Within r2SCAN+rVV10, Ge4Zn2O4BrCl3 (space group P1) is found to have an enthalpy of mixing ΔH<sub>mix</sub> from the C2/m end members Ge<sub>2</sub>ZnO<sub>2</sub>Cl<sub>2</sub> and Ge<sub>2</sub>ZnO<sub>2</sub>Br<sub>2</sub> of 1.062 meV atom⁻¹.